First-principles data

formula  symmetry  functional  result
LaCuTe2  R-3m  r²SCAN+rVV10  crystallographic density D_x 4.72 g/cm^3; E_compound − E_competing phases 325 meV per atom; cohesion energy 4.23 eV per atom
AcRh2Ge  Cmcm, #63  r2SCAN meta-GGA  crystallographic density D_x 10.21 g/cm^3; E_compound − E_competing phases -37 meV per atom; cohesion energy 5.45 eV per atom; DOS at E_F 0.39 per eV per atom
MgPH  P4/nmm  r2SCAN meta-GGA  crystallographic density D_x 1.66 g/cm^3; E_compound − E_competing phases 84 meV per atom; cohesion energy 2.88 eV per atom
Sc2CO  Fd-3m, #227  r2SCAN meta-GGA  crystallographic density D_x 4.08 g/cm^3; E_compound − E_competing phases 18 meV per atom
Sc2Ti11Mo8Pt3B24  Pmmm, #47  DFT (PBEsol)  crystallographic density D_x 7.51 g/cm^3; E_compound − E_competing phases 24 meV per atom; DOS at E_F 0.33 per eV per atom
Cu3WAsSe3  R3m, #160  r2SCAN meta-GGA  crystallographic density D_x 6.49 g/cm^3; cohesion energy 4.06 eV per atom
Ta2Se  P4/nmm  r²SCAN+D4  crystallographic density D_x 12.79 g/cm^3; E_compound − E_competing phases -3 meV per atom; DOS at E_F 0.64 per eV per atom
Ba3Nb32VO56  P1, #1  r2SCAN meta-GGA  crystallographic density D_x 6.24 g/cm^3; E_compound − E_competing phases 24 meV per atom; cohesion energy 6.80 eV per atom